DFT (LDA) gives the (010) surface of PtNiSi2 (Pmc21) (5.9 Å film) (remark: doubtful: it includes the strain energy of another functional's geometry) a surface energy of 2.53 J/m². BLYP predicts that FePtNi2(110) surface (No. 74) (6.3 Å film) (remark: doubtful: it includes the strain energy of another functional's geometry) has a surface energy of 1.35 J/m². MEAM (force field) gives the (110) surface of FeAl (Pm-3m) (6.0 Å film) a surface energy of 1.66 J/m². DFT (PBEsol) predicts that ZnTe(110) surface (No. 216) (13.1 Å film) (remark: doubtful: it includes the strain energy of another functional's geometry) has a surface energy of 0.34 J/m². Experiment gives it a surface energy of 0.56 J/m² ((110) face, fracture energy, fracture experiments). DFT (PBE) predicts that NbAl(11-20) surface (No. 187) (8.8 Å film) has a surface energy of 1.82 J/m². PBE+D3 gives AuCuAl4(100) surface (No. 97) (12.3 Å film) (remark: doubtful: it includes the strain energy of another functional's geometry) a surface energy of 1.53 J/m². DFT (PBE) gives the (010) surface of TiPtSi2 (Pmc21) (4.7 Å film) a surface energy of 1.22 J/m². DFT (PBEsol) predicts that the (110) surface of tetragonal LaVO4 (I41/amd) (5.3 Å film) has a surface energy of 0.65 J/m². PET-MAD-S 1.6 (machine-learned potential) predicts that the (010) surface of NaY2ScS4 (C2/m) (5.8 Å film) has a surface energy of 1.09 J/m². EAM (force field) gives TaW3(110) surface (No. 225) (4.5 Å film) a surface energy of 2.40 J/m². DFT (PBE) predicts that CrB-type ScSi(001) surface (No. 63) (10.9 Å film) (remark: doubtful: it includes the strain energy of another functional's geometry) has a surface energy of 1.37 J/m². revPBE predicts that wurtzite CdS(10-10) surface (No. 186) (10.9 Å film) (remark: doubtful: it includes the strain energy of another functional's geometry) has a surface energy of 0.32 J/m². DFT (PBE) predicts that IrCu2Al3(100) surface (No. 65) (8.4 Å film) (remark: doubtful: it includes the strain energy of another functional's geometry) has a surface energy of 1.11 J/m². DFT (PBE) predicts that Fe3Co2Pt(110) surface (No. 123) (5.9 Å film) has a surface energy of 2.22 J/m². MACE-MPA-0 (machine-learned potential) gives the (100) surface of PtPdGeSi (Pmn21) (5.4 Å film) a surface energy of 1.19 J/m². EAM (force field) predicts that Au(001) surface (No. 225) (6.2 Å film) has a surface energy of 0.62 J/m². When Au (Fm-3m) is measured, the mean surface energy is 1.4 J/m² (solid-vapor).